Calculated properties

We ran LC-ωPBE-D3(BJ)/SMD//B3LYP-D4 on Ge–Ge bond oxidation in GeF₃-GeH₃ (a germanium cluster model) by H₂O₂ in aqueous solution (3 additional explicit water molecules, 1 M etchant, stepwise oxidation) (remark: this method missed its lab check; the vibrations don't confirm a saddle) and found that its Gibbs energy of the second transition state relative to the separated reactants (Ge-O forms and 2 H transfers, 25 °C) is 71.9 kJ/mol.
We ran DD-r2SCAN on a substitutional As impurity at the O site (AsO) in bixbyite indium(III) oxide (Ia3̄, No. 206) (charge-state-specific ground-state geometry) (remark: not checked against measurements) and found that its relaxation volume (charge +1, Fermi level at the valence band top) is 17.6 Å³, its relaxation volume (charge +1, Fermi level at the conduction band bottom) is 23.3 Å³, its slope of the formation energy with tensile biaxial strain in the (001) plane (charge +1, Fermi level at the valence band top, minimum over orientations) is -312 meV/%, its slope of the formation energy with tensile biaxial strain in the (001) plane (charge +1, Fermi level at the valence band top, maximum over orientations) is -6 meV/%, its slope of the formation energy with tensile strain under uniaxial stress along [110] (charge +1, Fermi level at the valence band top, minimum over orientations) is -154 meV/% and its slope of the formation energy with tensile strain under uniaxial stress along [110] (charge +1, Fermi level at the valence band top, maximum over orientations) is 35 meV/%.
When the reaction O-H* + MoF6 → O-MoF5* + HF at a full inhibitor layer of ethanol (bound by EtOH + OH* → C2H5O* + H2O; 5.4 per nm²), less one molecule per cell, on amorphous Al₂O₃ surface with an OH density of 7.2 nm⁻² (cell footprint 1.11 nm²) is calculated with rev-vdW-DF2//r2SCAN+rVV10 (remark: not checked against measurements; one patch of a glass that a learned potential made; the slab has a lower form), the transition-state energy (relative to the separated reactants) is 0.65 eV, the activation barrier (from the adsorbed state) is 1.36 eV, the shift of the transition-state energy by the inhibitor (inhibited less uninhibited surface, each at its best site) is 1.49 eV, the reaction energy (from the separated reactants to the adsorbed products) is -0.27 eV and the reaction energy (from the separated reactants to the separated products) is -0.26 eV.
When the reaction CCHCH(O)CH2CC* → CCCH2CH(O)CC* + H* on W(110) is calculated with RPBE//rev-vdW-DF2, the activation barrier from the adsorbed reactant is 0.82 eV.
We ran scalar-relativistic r2SCAN on an isolated neutral Ti–Re atom pair (lowest-energy state found, with respect to the isolated atoms) (remark: not checked against measurements; r2SCAN's free Ti atom has a configuration that isn't the lowest in CCSD(T); lacks spin-orbit coupling, which matters here) and found that its interaction energy (1.6 Å apart) is 0.110 eV, its interaction energy (1.8 Å apart) is -2.831 eV and its interaction energy (2 Å apart) is -3.271 eV.
When the gas-phase reaction SiMe3(SH) → SiMe3 + SH is calculated with PBE0-D3(BJ) (remark: not checked against measurements), the bond dissociation enthalpy at 298 K is 385.8 kJ/mol and the reaction entropy at 298 K and 1 bar is 148 J/(mol K).
When Si nitride Si-N scission by H₃PO₄ (SiF₃-N(SiH₃)₂ cluster, aqueous phase) (microsolvated by 3 extra waters, 1 mol/L etchant, associative route) is calculated with LC-ωPBE-D3(BJ)/SMD//B3LYP-D4 (remark: this method missed its lab check; ωB97M-V's Si-N barriers are far below those from measured etch rates), the Gibbs energy barrier at 25 °C (largest rise from the reactants or any minimum reached first) is 36.0 kJ/mol and the log10 of the Eyring rate per bond in s⁻¹ (25 °C, 1 mol/L of etchant) is 6.5.
When the gas-phase reaction MoOCl3 + H2 → Mo(O)HCl2 + HCl is calculated with transition-state theory on ωB97M(2)//PBE0-D3(BJ) (remark: not checked against measurements), the log10 of the rate per molecule in s⁻¹ under 100 Pa of the co-reactant (200 °C) is -7.2, the log10 of the rate per molecule in s⁻¹ under 100 Pa of the co-reactant (300 °C) is -5.2 and the log10 of the rate per molecule in s⁻¹ under 100 Pa of the co-reactant (400 °C) is -3.8.